Q: What does PBEsol ΔSCF on r2SCAN+rVV10 geometries give for a surface Ir atom (bonded to H and 9 Ir; level with the adsorbate-free surface's top heavy atom; one of 2 alike) beside reacted SiH4 (split into SiH (on Ir) and 3 × H (on Ir)) on pristine iridium (111) substrate (adsorption density 0.98 nm⁻²) (remark: its lab check passed, but had no case like this; other products may be lower)?
A: The Ir 4f7/2 binding energy (referenced to the Fermi level, calibrated to one measured line) is 60.37 eV and the iridium 4f7/2 core-electron binding energy shift (ΔCEBE) from the same level in the substrate is -0.44 eV.